LiSc2SnO (space group P4/mmm) was studied in r²SCAN, where its imaginary part of the interband dielectric function at 3 eV equals 12 and its imaginary part of the interband dielectric function at 5 eV equals 7.5.

trigonal Ti4Al2CN (space group P-3m1, trigonal) was studied in r²SCAN, where its mean Ti Bader volume equals 10.1 Å³, its mean Al Bader volume equals 21.6 Å³, its mean C Bader volume equals 12.6 Å³ and its mean N Bader volume equals 11.4 Å³.